First-principles data

We ran PET-MAD-S 1.6 (machine-learned potential) on intermetallic NbRuAl [#38] (remark: without LO-TO splitting) and found that its highest-frequency Γ mode without LO–TO splitting is 504 cm⁻¹.
We ran PET-OMAD-S (machine-learned potential) on AgNbWO₆ (silver niobium tungsten oxide) [#113] and found that its volume per atom is 12.7 Å3/atom.
When ZrNi₄S₄ (zirconium nickel sulfide) [#121] is calculated with DFT-HSE06, the calculated band gap is 0.00 eV.
When Ti3NbAl8 [Cm] is calculated with WC, the density of states within about 0.4 eV of the Fermi energy is 0.450 states/eV per atom.
When In₆N₄PAs [#156] (at a pressure of 6 GPa) is calculated with DFT-r2SCAN, the length of lattice vector a is 3.671 Å, the cell length c is 18.49 Å, the ρ is 6.549 g/cm^3, the average nearest-neighbor distance is 2.203 Å, the shortest bond length from N to its first coordination sphere is 2.125 Å and the longest N–X distance (X = first-shell neighbor) is 2.202 Å.
When monoclinic aluminum orthoniobate [#12] (uniaxial ε_[010] = +1.6%, ε⊥ = 0) is calculated with DFT-r2SCAN (remark: doubtful), the electron band mass is 1.36 m0.
We ran PET-OMat-S (machine-learned potential) on intermetallic Fe₂Co₂Ga [#166] and found that its bulk modulus B0 is 165 GPa.
When CaFeOTe [#11] ((001) biaxial strain, ε = -2%) is calculated with B3PW91, the net spin moment is 0.00 μB per atom.
When Ag2HfSe3 [Cmc21] is calculated with MACE-MPA-0 (machine-learned potential), the volume per atom is 28.5 Å3/atom.
We ran DFT-HSE06 on Y₃Sc₃Al₂N₈ (yttrium scandium aluminum nitride) [#160] and found that its length of lattice vector a is 3.220 Å, its cell length c is 62.61 Å, its ρ is 5.031 g/cm^3 and its average nearest-neighbor distance is 2.250 Å.
We ran r2SCAN+D3(BJ) on C₂H₁₆Ga₉N [#4] and found that its heat of formation is 0.14 eV atom⁻¹.
We ran MS0 on TiVNi₂Si₄ (titanium vanadium nickel silicide) [#139] (remark: doubtful: it includes the strain energy of another functional's geometry) and found that its total energy with respect to the P4/mmm configuration with 33% unlike-atom pairs is 21.90 meV/atom.
We ran HSE06@PBE on ordered Cd₀.₇₅Zn₀.₂₅S₀.₅Se₀.₅ [#156] and found that its calculated direct gap Eg,dir is 1.521 eV.
When NaPbCoH₆ (sodium lead cobalt hydride) [#8] is calculated with r2SCANh, the calculated direct gap Eg,dir is 2.965 eV.
We ran HSE06+D3(BJ) on C₂I₄O₂Pt₂ [#15] (at a pressure of 1 GPa) and found that its calculated direct gap Eg,dir is 2.569 eV.
We ran DFT-PBEsol on K₃TeO₃F₃ [#146] and found that its static dielectric constant κ is 6.8.